Q: What does PBEsol give for Pt$_4$Sc$_4$MgLi$_3$ in #2?
A: The D(E) averaged from about 0.4 eV below to about 0.4 eV above E$_F$ is 0.608 states/eV per atom, the polycrystalline shear modulus in the Voigt-Reuss-Hill approximation is 35.07 GPa, the isotropic Young's modulus in the Voigt–Reuss–Hill (VRH) scheme is 94.00 GPa, the maximum zone-centre phonon frequency ω$_{max}$ of the modelled cell is 499.3 cm⁻¹, the mixing enthalpy with respect to Cmcm MgScPt and Cmcm LiScPt is 1.827 meV/atom and the Voigt-Reuss-Hill Poisson ratio ν$_{VRH}$ is 0.340.

Task: estimate the PBEsol result for BaNbP2O8 in C2/m (+2.25% uniaxial strain along [100]) (remark: doubtful: a missing or small moment may come from starting with too little spin, or none).
Answer: D(E) averaged from about 0.4 eV below to about 0.4 eV above E$_F$ 0.521 states/eV per atom

Q: What does rVV10 give for TiPbS$_2$Se$_2$ in #156?
A: The D(E) averaged from about 0.4 eV below to about 0.4 eV above E$_F$ is 0.519 states/eV per atom.

Q: What does BLYP give for VPd2Cu in I4/mmm?
A: The D(E) averaged from about 0.4 eV below to about 0.4 eV above E$_F$ is 0.808 states/eV per atom and the maximum site-projected spin moment is 1.207 μB.

Q: What does r2SCAN give for germanium diarsenide in #205?
A: The D(E) averaged from about 0.4 eV below to about 0.4 eV above E$_F$ is 0.333 states/eV per atom.

Task: estimate the r2SCAN result for PtCoRuTa in #10.
Answer: D(E) averaged from about 0.4 eV below to about 0.4 eV above E$_F$ 0.649 states/eV per atom and maximum zone-centre phonon frequency ω$_{max}$ of the modelled cell 253.2 cm⁻¹

Task: estimate the vdW-DF-cx result for MoV$_2$P$_3$ in #155.
Answer: D(E) averaged from about 0.4 eV below to about 0.4 eV above E$_F$ 0.503 states/eV per atom

Task: estimate the r2SCAN result for La3N2S in C2/m.
Answer: D(E) averaged from about 0.4 eV below to about 0.4 eV above E$_F$ 0.252 states/eV per atom

Task: estimate the AM05 result for RhCoSi$_4$ in #97.
Answer: D(E) averaged from about 0.4 eV below to about 0.4 eV above E$_F$ 0.344 states/eV per atom and maximum zone-centre phonon frequency ω$_{max}$ of the modelled cell 441.0 cm⁻¹

Task: estimate the AM05 result for Sr2MgAlIn2 in Cm.
Answer: D(E) averaged from about 0.4 eV below to about 0.4 eV above E$_F$ 0.448 states/eV per atom and mixing enthalpy with respect to Cm Sr$_2$MgIn$_3$ and Cm Sr$_2$MgAl$_3$ -4.925 meV/atom

Task: estimate the PBEsol result for TiZrB$_4$ in #191 (1/1 superlattice).
Answer: D(E) averaged from about 0.4 eV below to about 0.4 eV above E$_F$ 0.128 states/eV per atom, ħω_p (directional average) 3.940 eV, intraband plasma energy for polarisation parallel to the basal plane 4.129 eV, Drude plasma frequency for light polarized along c 3.533 eV, bulk resistivity × MFP, directional mean 23.40 10⁻¹⁶ Ω m² and basal-plane resistivity scaling figure of merit (ρ$_{0λ}$) 20.67 10⁻¹⁶ Ω m²

Task: estimate the r2SCAN result for GaInY$_2$Se in #8.
Answer: D(E) averaged from about 0.4 eV below to about 0.4 eV above E$_F$ 0.207 states/eV per atom and maximum zone-centre phonon frequency ω$_{max}$ of the modelled cell 234.5 cm⁻¹

Task: estimate the HSE06 result for BiAu$_3$Se$_4$ in #121.
Answer: D(E) averaged from about 0.4 eV below to about 0.4 eV above E$_F$ 0.445 states/eV per atom

Task: estimate the mTASK result for SnCuZnSiAs$_4$ in #82.
Answer: D(E) averaged from about 0.4 eV below to about 0.4 eV above E$_F$ 0.331 states/eV per atom

Task: estimate the r2SCAN result for Mo3AlCN in P-3m1.
Answer: D(E) averaged from about 0.4 eV below to about 0.4 eV above E$_F$ 0.743 states/eV per atom

Q: What does HSE06 give for Pd4Ni in C2/m?
A: The D(E) averaged from about 0.4 eV below to about 0.4 eV above E$_F$ is 0.479 states/eV per atom, the spin polarization ratio near the Fermi energy is -54.39 % and the maximum site-projected spin moment is 1.388 μB.

Task: estimate the LDA result for TiZrSi$_2$ in #38.
Answer: D(E) averaged from about 0.4 eV below to about 0.4 eV above E$_F$ 0.394 states/eV per atom and mixing enthalpy with respect to Cmcm ZrSi and Cmcm TiSi 44.32 meV/atom

Task: estimate the HISS result for Ca10CuAg in I4/mmm (+2.4% biaxial strain in the (110) plane).
Answer: D(E) averaged from about 0.4 eV below to about 0.4 eV above E$_F$ 0.793 states/eV per atom, E$_{strain}$ 6.170 meV/atom and avg. in-plane stress (+ = tension) 0.996 GPa

Task: estimate the r2SCAN result for SnInAg$_{10}$ in #12.
Answer: D(E) averaged from about 0.4 eV below to about 0.4 eV above E$_F$ 0.264 states/eV per atom

Task: estimate the r2SCAN result for AuGeSb in #198 (remark: doubtful).
Answer: D(E) averaged from about 0.4 eV below to about 0.4 eV above E$_F$ 0.336 states/eV per atom

Task: estimate the HSE06 result for silicon in #65.
Answer: D(E) averaged from about 0.4 eV below to about 0.4 eV above E$_F$ 0.309 states/eV per atom and maximum zone-centre phonon frequency ω$_{max}$ of the modelled cell 360.8 cm⁻¹

Q: What does BEEF-vdW give for Ni$_4$AgNb in #216?
A: The D(E) averaged from about 0.4 eV below to about 0.4 eV above E$_F$ is 0.810 states/eV per atom.

Task: estimate the PBEsol result for ω-tungsten diboride.
Answer: D(E) averaged from about 0.4 eV below to about 0.4 eV above E$_F$ 0.269 states/eV per atom

Task: estimate the r²SCAN+SOC result for HgZnRh$_4$Nb$_2$ in #65.
Answer: D(E) averaged from about 0.4 eV below to about 0.4 eV above E$_F$ 0.397 states/eV per atom